Calculated properties

[r2SCAN+rVV10] Sb3Te5 in P21/m: density ρ = 6.22 g/cc, decomposition energy (negative if stable) = 6 meV/atom, cohesion energy = 2.73 eV atom⁻¹